Calculated properties

antiperovskite Ca3GeN by r2SCAN, harmonic => lowest zone-center optical phonon frequency from r2SCAN (imaginary modes shown as negative) 118 cm⁻¹, r2SCAN maximum zone-center phonon frequency without the nonanalytic correction 351 cm⁻¹, r2SCAN frequency of the softest cell-doubling mode (imaginary shown as negative) 42 cm⁻¹, largest imaginary phonon frequency (r2SCAN, given as negative, 0 if none) 0 cm⁻¹, highest r2SCAN phonon frequency 424 cm⁻¹, mean phonon wavenumber at the r²SCAN level 198 cm⁻¹